Relaxed structures from a DFT study of the aqueous equilibrium [Pd(C2H7NO)(H2O)2]²⁺ ⇌ [Pd(C2H6NO)(H2O)2]⁺ + H⁺; ligand, in any protonation state: ethanolamine

They can include metastable forms and fragments. Learned potentials proposed many of the starting structures.

A dissolved species (2 C, 12 H, 1 N, 4 O and 1 Pd atoms, charge +1, singlet), relaxed in B3LYP-D4 in a continuum of water:
20
pbc="F F F"
Pd 1.181 -0.061 -0.657
N 0.376 -0.142 1.208
C -0.809 0.71 1.492
C -1.873 0.624 0.41
O -2.234 -0.722 0.081
H 0.133 -1.124 1.374
H 1.11 0.075 1.89
H -1.223 0.401 2.466
H -0.475 1.754 1.576
H -2.759 1.192 0.737
H -1.505 1.07 -0.526
O 1.993 0.051 -2.604
O 2.439 1.365 -0.153
O -0.134 -1.571 -1.313
H 2.188 1.759 0.697
H 2.169 -0.818 -3.005
H 0.191 -2.459 -1.086
H -2.614 -1.169 0.854
H -0.997 -1.457 -0.824
H 2.844 0.524 -2.617

A dissolved species (2 C, 10 H, 1 N, 3 O and 1 Pd atoms, charge +1, singlet), relaxed in B3LYP-D4 in a continuum of water:
17
pbc="F F F"
Pd 0.849 -0.107 0.221
N -0.686 -0.171 -1.1
C -1.756 0.738 -0.585
C -1.781 0.555 0.92
O -0.464 0.714 1.43
H -1.027 -1.139 -1.14
H -0.408 0.079 -2.055
H -1.466 1.766 -0.843
H -2.72 0.503 -1.064
H -2.444 1.302 1.391
H -2.183 -0.45 1.162
O 2.347 0.061 1.699
O 2.297 -0.949 -1.073
H 2.988 -0.671 1.685
H 2.074 -1.856 -1.346
H 2.398 -0.45 -1.903
H 1.982 0.073 2.601

A dissolved species (2 C, 10 H, 1 N, 3 O and 1 Pd atoms, charge +1, singlet), relaxed in B3LYP-D4 in a continuum of water:
17
pbc="F F F"
Pd -0.693 -0.374 -0.736
N 1.257 -0.562 -0.207
C 1.653 0.633 0.587
C 0.551 0.957 1.567
O -0.665 1.091 0.779
H 1.869 -0.672 -1.022
H 1.361 -1.417 0.352
H 1.802 1.467 -0.113
H 2.596 0.443 1.12
H 0.414 0.147 2.301
H 0.746 1.904 2.09
O -0.643 -1.72 -2.166
O -2.717 -0.071 -1.24
H -3.323 -0.172 -0.485
H 0.258 -2.059 -2.281
H -1.446 1.12 1.359
H -3.019 -0.716 -1.904

A dissolved species (2 C, 12 H, 1 N, 4 O and 1 Pd atoms, charge +1, singlet), relaxed in B3LYP-D4 in a continuum of water:
20
pbc="F F F"
Pd 0.227 0.631 1.181
N 1.298 -0.468 -0.155
C 0.919 -0.399 -1.592
C -0.571 -0.551 -1.823
O -1.036 -1.75 -1.183
H 1.253 -1.443 0.16
H 2.282 -0.197 -0.062
H 1.474 -1.187 -2.127
H 1.236 0.577 -1.986
H -0.756 -0.602 -2.907
H -1.114 0.32 -1.415
O -0.893 1.783 2.55
O 1.509 2.122 1.089
O -1.13 -0.969 1.366
H -1.909 -1.981 -1.536
H -0.975 1.365 3.426
H -0.458 2.639 2.711
H 1.896 2.167 0.201
H -2.015 -0.67 1.633
H -1.238 -1.389 0.466

A dissolved species with 12 outer waters (2 C, 34 H, 1 N, 15 O and 1 Pd atoms, charge +1, singlet), relaxed in B3LYP-D4 in a continuum of water:
53
pbc="F F F"
Pd -0.53 0.092 -0.549
N -1.92 -0.604 -1.837
C -3.17 0.167 -1.605
C -3.34 0.294 -0.104
O -2.117 0.754 0.469
H -2.048 -1.602 -1.618
H -1.604 -0.538 -2.815
H -3.041 1.158 -2.063
H -4.028 -0.335 -2.081
H -4.15 1.002 0.14
H -3.61 -0.692 0.322
O 0.852 0.912 0.792
O 1.131 -0.659 -1.562
H 1.504 0.19 0.981
H 0.905 -1.488 -2.071
H 1.405 0.015 -2.245
H 0.48 1.181 1.689
O -1.946 3.074 1.757
H -2.036 2.248 1.2
H -1.607 3.751 1.153
O 3.678 0.081 3.002
H 3.252 -0.418 2.27
H 4.605 0.176 2.737
O 2.331 -1.364 1.008
H 2.321 -1.325 0.034
H 1.519 -1.882 1.241
O -1.327 -3.376 -0.803
H -0.886 -3.141 0.05
H -1.705 -4.258 -0.668
O 0.316 -2.816 -2.885
H -0.279 -3.159 -2.169
H 0.967 -3.513 -3.054
O 1.571 2.927 -1.05
H 2.429 3.328 -0.841
H 1.409 2.277 -0.332
O -0.03 1.668 3.15
H -0.641 2.371 2.826
H 0.797 2.089 3.489
O 1.565 1.336 -3.277
H 2.42 1.392 -3.731
H 1.603 2.005 -2.545
O -0.056 -2.623 1.548
H -0.606 -1.926 2.006
H -0.002 -3.362 2.173
O -0.422 -0.497 -4.477
H 0.211 0.168 -4.145
H -0.106 -1.342 -4.103
O 2.487 2.396 3.92
H 2.944 1.601 3.549
H 2.855 3.148 3.433
O -1.552 -0.677 2.688
H -1.841 -0.169 1.883
H -0.955 -0.036 3.121

A dissolved species with 12 outer waters (2 C, 34 H, 1 N, 15 O and 1 Pd atoms, charge +1, singlet), relaxed in B3LYP-D4 in a continuum of water:
53
pbc="F F F"
Pd 0.781 1.038 -0.579
N 2.616 0.597 0.159
C 2.903 1.493 1.308
C 1.642 1.63 2.133
O 0.594 2.041 1.227
H 3.353 0.649 -0.551
H 2.563 -0.388 0.48
H 3.21 2.472 0.914
H 3.723 1.084 1.918
H 1.363 0.669 2.595
H 1.761 2.39 2.92
O 1.117 0.112 -2.324
O -1.193 1.471 -1.146
H -1.732 0.769 -0.675
H 0.84 -0.82 -2.199
H -0.329 1.932 1.651
H -1.293 1.329 -2.126
O 0.563 -2.651 -1.891
H 1.53 -2.83 -1.74
H 0.272 -3.272 -2.575
O 2.969 -1.46 3.829
H 2.453 -0.708 4.162
H 2.844 -2.153 4.496
O 2.22 -2.082 1.243
H 2.429 -1.909 2.189
H 1.245 -2.167 1.173
O -2.869 3.384 0.201
H -2.267 2.905 -0.402
H -3.747 2.958 0.056
O 3.707 -0.365 -2.525
H 2.729 -0.136 -2.561
H 4.004 -0.412 -3.445
O 3.197 -2.798 -1.262
H 3.015 -2.553 -0.329
H 3.476 -1.958 -1.699
O -0.523 -2.359 0.573
H -0.876 -3.198 0.905
H -0.213 -2.551 -0.35
O -0.875 1.061 -3.777
H -1.359 0.329 -4.188
H -0.053 0.647 -3.373
O -2.347 -0.314 0.415
H -1.784 -1.125 0.469
H -3.284 -0.588 0.298
O -1.795 1.75 2.151
H -2.033 0.919 1.675
H -2.241 2.442 1.603
O -5.061 -0.668 0.061
H -5.569 -1.054 0.794
H -5.351 -1.156 -0.727
O -5.319 2.129 -0.113
H -5.254 1.148 -0.084
H -5.753 2.326 -0.956

A dissolved species with 12 outer waters (2 C, 36 H, 1 N, 16 O and 1 Pd atoms, charge +1, singlet), relaxed in B3LYP-D4 in a continuum of water:
56
pbc="F F F"
Pd 0.583 1.598 0.067
N 1.151 0.49 -1.541
C 0.559 0.749 -2.877
C -0.957 0.802 -2.843
O -1.475 -0.342 -2.158
H 0.965 -0.482 -1.276
H 2.172 0.546 -1.61
H 0.898 -0.05 -3.556
H 0.945 1.708 -3.25
H -1.337 0.832 -3.875
H -1.293 1.718 -2.325
O 0.034 2.637 1.804
O 2.224 2.725 -0.105
O -1.087 0.388 0.33
H -2.315 -0.67 -2.585
H 0.15 1.999 2.561
H 0.659 3.397 1.958
H 2.411 2.92 -1.036
H -1.83 0.897 0.787
H -1.42 0.04 -0.545
O -3.564 -1.463 -3.361
H -3.189 -2.38 -3.381
H -4.362 -1.524 -2.813
O 1.865 4.593 1.72
H 2.151 4 0.968
H 2.58 4.547 2.373
O -1.541 -3.48 0.961
H -2.47 -3.229 1.076
H -1.03 -2.811 1.474
O 0.105 -1.465 1.979
H -0.365 -0.841 1.381
H 0.856 -1.797 1.425
O 4.113 1.2 0.998
H 3.421 1.801 0.598
H 3.752 0.942 1.859
O -2.813 1.841 1.662
H -2.801 1.41 2.555
H -2.172 2.568 1.75
O 1.888 -2.529 0.196
H 2.578 -1.936 -0.187
H 1.218 -2.659 -0.508
O -0.42 -2.873 -1.497
H -0.699 -1.96 -1.724
H -0.893 -3.081 -0.655
O -2.222 -3.853 -3.375
H -2.689 -4.621 -3.012
H -1.542 -3.62 -2.697
O 3.838 -0.834 -0.791
H 4.005 -0.131 -0.11
H 4.695 -1.263 -0.934
O 0.226 0.685 3.656
H 0.351 -0.151 3.137
H 0.902 0.681 4.35
O -2.507 0.592 4.078
H -2.782 1.108 4.851
H -1.521 0.63 4.077
